According to r²SCAN+U, MgZnNi₃O₈ in R-3m has an incompressibility of 117 GPa. According to r²SCAN+D4, 1T-SiTe2 in P-3m1 has an incompressibility of 31 GPa. According to r²SCAN+rVV10, Ba₈AgP₅ in I-4 has an incompressibility of 33 GPa. According to r²SCAN, NiAs-type manganese monoselenide has an incompressibility of 70 GPa.